PET-OMat-S (machine-learned potential) predicts that B₄N₂PAs [P3m1] has a volume of 9.3 A^3/atom.

PBEsol gives TaAu5 [C2/m] (-1.5% biaxial strain in the (001) plane) a lowest ω_opt(Γ) (< 0 if imaginary) of 33.28 cm^-1.

PET-MAD-S 1.6 (machine-learned potential) gives BaCuAs2 [Cmcm] (-1.5% biaxial strain in the (001) plane, other dimensions held) an E_strained − E_unstrained of 4.731 meV/atom and a mean in-plane stress σ_∥ (positive = tensile) of -2.329 GPa.

r²SCAN gives Ta8Al [I4/mmm] (-0.5% biaxial strain in the (001) plane) (remark: without LO-TO splitting) an ω_max(Γ) of 316 cm^-1.

PBEsol predicts that TaNb₂C₂ [C2/m] has a cell length a of 5.425 Å, a lattice constant b of 3.133 Å, a cell length c of 7.652 Å, a mass density of 10.27 g/cm³, a ⟨d_NN⟩ of 2.176 Å and a mean bond length at the Nb site for 3-fold coordination of 2.164 Å.

HSE06 predicts that Cd₄SnS₃Se₂ [Imm2] has a volume of 22.1 A^3/atom.

PBEsol predicts that YInSc₂Al₂N₆ [Cm] (+3% shear strain between [001] and [010]) has an E_strained − E_unstrained of 4.916 meV/atom and a τ of 4.765 GPa.

HSE06 gives In₂SnTe₂S₃ [P1] (remark: doubtful: it includes the strain energy of another functional's geometry) a mixing enthalpy with respect to P1 In₂SnS₅ and P1 In₂SnTe₅ of 9.562 meV/atom.

SevenNet-l3i5 (machine-learned potential) predicts that Cu₂CdSiS₂Se₂ [Fmm2] has a volume of 21.3 A^3/atom.

PBEsol+DMFT predicts that VRuFe₄ [F4̄3m] (on the lattice of TaRuFe4) has a largest long-lived d-shell local moment in the paramagnetic state of 1.375 μ_B, a largest instantaneous d-shell magnetic moment of 2.216 μ_B and a quasiparticle mass enhancement of 3.007.

r²SCAN gives GaAl₂As₃ [I4̄m2] (at 2 GPa) a volume change of -2.482 %.

r²SCAN predicts that IrPt3 [I4/mmm] has a cell length a of 3.927 Å, a cell length c of 7.782 Å, a mass density of 21.51 g/cm³ and a ⟨d_NN⟩ of 2.764 Å.